Calculated properties

DFT-PBEsol predicts that trigonal Cd5Zn3S3Se5 [P3m1] has an E_f of -0.6 eV per atom.
vdW-DF-cx predicts that monoclinic AgAlSTe [Cc] (remark: doubtful: it includes the strain energy of another functional's geometry) has an E_f of -0.5 eV per atom.
DFT-r2SCAN predicts that monoclinic Zr4Pd3PtSnGeSi2 [Cm] has an E_f of -0.9 eV per atom.
DFT-r2SCAN predicts that Cr4CP3 [C2] has an E_f of 0.1 eV per atom.
DFT-PBEsol predicts that TiTa3W2N6 [P3m1] has an E_f of -1.1 eV per atom.
PET-OMat-S (machine-learned potential) predicts that CdZnSiGeAs4 [I-4] has an E_f of -0.1 eV per atom.
MACE-MPA-0 (machine-learned potential) gives monoclinic ordered Mg0.5Hg0.5S [Cm] an E_f of -0.8 eV per atom.
SevenNet-l3i5 (machine-learned potential) gives rhombohedral gadolinium copper oxide (GdCuO2) [R-3m] an E_f of -2.3 eV per atom.